Computed values

RuCu3Al5 intermetallic (space group #119); PET-OMat-S (machine-learned potential); formation energy from the elements: -0.05 eV atom⁻¹
IrCo5 intermetallic (space group #189); r²SCAN+rVV10; formation energy from the elements: 0.00 eV atom⁻¹
Mg2SnO4 (space group C2/m); RPA@r²SCAN; formation energy from the elements: -2.50 eV atom⁻¹
AgAuCaGeS4 (space group #5); DFT-PBEsol; formation energy from the elements: -0.68 eV atom⁻¹
Y2ScNi9 intermetallic (space group #166); SevenNet-0 (machine-learned potential); formation energy from the elements: -0.41 eV atom⁻¹
magnesium cadmium sulfide (MgCd6S7) (space group #160); PET-OMat-S (machine-learned potential); formation energy from the elements: -0.76 eV atom⁻¹
SeTeW (space group #12), C2/m-ordered, unlike-pair fraction 65%; rev-vdW-DF2; formation energy from the elements: -0.29 eV atom⁻¹
Sc2Zr6SO (space group Fm-3m); TM (remark: doubtful: it includes the strain energy of another functional's geometry); formation energy from the elements: -0.93 eV atom⁻¹